formula & symmetry & case & functional & result \\
\hline
gadolinium gold telluride (GdAuTe₂) & P4̄2₁m, no. 113 & temperature: 300 & Boltzmann equation in PET-OMat, on a structure that the potential relaxed and DFT didn't & mean relative phonon linewidth at room temperature (BTE, machine-learning potential) 19.41 % \\
Co₁₀Ge₃O₁₆ & R3̄m, no. 166 & temperature: 300 & Boltzmann equation in PET-OMat, on a structure that the potential relaxed and DFT didn't & mean relative phonon linewidth at room temperature (BTE, machine-learning potential) 2.58 %; relative coherence contribution to the lattice thermal conductivity at room temperature (BTE, machine-learned potential) 8.10 %; 4ph share of the total scattering rate of heat-carrying phonons at room temperature (phonon BTE with an ML potential) 5.8 %; MLIP-BTE mean free path Λ_50 at 50% thermal conductivity accumulation at room temperature 66.0 nm \\
nickel manganese oxide (Ni₂Mn₃O₈) & C2/m, no. 12 & temperature: 300 & Boltzmann equation in PET-OMat, on a structure that the potential relaxed and DFT didn't & mean relative phonon linewidth at room temperature (BTE, machine-learning potential) 0.92 %; relative coherence contribution to the lattice thermal conductivity at room temperature (BTE, machine-learned potential) 1.31 %; 4ph share of the total scattering rate of heat-carrying phonons at room temperature (phonon BTE with an ML potential) 3.1 %; MLIP-BTE mean free path Λ_50 at 50% thermal conductivity accumulation at room temperature 89.8 nm \\
alpha-MnMoO₄ & C2/m, no. 12 & temperature: 300 & Boltzmann equation in PET-OMat, on a structure that the potential relaxed and DFT didn't & mean relative phonon linewidth at room temperature (BTE, machine-learning potential) 8.16 % \\